formula  space group  functional  calculated least direct gap [eV]
CaSr4O5  P6_3/mmc, hexagonal  DFT-HSE06  4.78